DFT results

Sn2Ge5C (space group Cmm2), +1.6% biaxial strain in the (100) plane | DFT (r2SCAN) | longest Ge–X distance (X = first-shell neighbor): 2.618 Å | perpendicular strain ε⊥ along the (100) normal: -0.926 %
Y₂Ge₂O₇ (yttrium pyrogermanate) (space group C2/m, no. 12), (001) in-plane biaxial strain of -1% | hybrid DFT (HSE06) | longest Ge–X distance (X = first-shell neighbor): 1.748 Å | perpendicular strain ε⊥ along the (001) normal: 1.124 %
titanite-type CaGe₂O₅ (space group C2/c, no. 15), -3% axial strain in the [010] direction | DFT (r2SCAN) | longest Ge–X distance (X = first-shell neighbor): 1.946 Å | mean ε_trans: 0.920 %
GeTe2 (space group P21/c), at 1.5 GPa | r2SCAN+D3(BJ) | longest Ge–X distance (X = first-shell neighbor): 2.618 Å | volume strain εV: -8.263 %